First-principles data

Task: estimate the PBE+D3(BJ) result for Be2SiGeAs4 (I-4).
Answer: m$_{e}$* 0.30 m0

Task: estimate the HSEsol result for YInSc$_{2}$Al$_{2}$N$_{6}$ (C2) (remark: doubtful: it includes the strain energy of another functional's geometry).
Answer: E$_{mix}$ (ref. YScAlN$_{3}$ and InScAlN$_{3}$, both Imm2) -11.40 meV atom⁻¹